| compound | case | theory | remark | F 1s binding energy (referenced to the vacuum level of the adsorbate-free surface, calibrated to one measured line) [eV] |
|---|---|---|---|---|
| amorphous SiO2 with 4.1 F per nm² | surface F atom (bonded to Si, and to Al of the adsorbate; 0.5 Å below the adsorbate-free surface's top heavy atom) beside reacted AlMe3 (split into C2H6Al (on F and O) and CH3 (on Si)), coverage 0.69 per nm² | r2SCAN ΔSCF on r2SCAN+rVV10 geometries | its lab check passed, but had no case like this; one small patch, and a learned potential made the glass; the surface is metastable, as it has a lower form; other products may be lower | 694.72 |